Simulation summary

At the DFT-HSE06 level, As on Ga's site next to Te on As's site in zinc-blende GaAs (F-43m) (charge 0, spin 1/2, about C3v symmetry, nucleus: As with 3 As at 2.51 Å, part of the defect and with the most spin) (remark: the isotropic part lacks core polarization; in a test radical the isotropic part was over 25% off the all-electron value) shows a ⁷⁵As isotropic hyperfine coupling constant a$_{iso}$ of 1145 MHz and a ⁷⁵As dipolar hyperfine coupling A$_{dip}$ (A∥ = A$_{iso}$ + 2A_dip) of 125 MHz.

According to PBEsol on HSE06 geometries, an As dopant on a Ge site neighboring an As dopant on a Ge site in rutile GeO$_2$ (P4$_2$/mnm) (charge +1, spin 1/2, about C2v symmetry, nucleus: As with 6 O at 1.88 to 2.01 Å, part of the defect and with the most spin) (remark: this charge is never the stable one; the isotropic part lacks core polarization; in a test radical the isotropic part was over 25% off the all-electron value) has a ⁷⁵As isotropic hyperfine coupling constant a$_{iso}$ of 5938 MHz and a ⁷⁵As dipolar hyperfine coupling A$_{dip}$ (A∥ = A$_{iso}$ + 2A_dip) of 3.30 MHz.